DFT results

Task: estimate the PBEsol result for W3Ta4Ti4 [C2/m, #12].
Answer: bulk modulus 194 GPa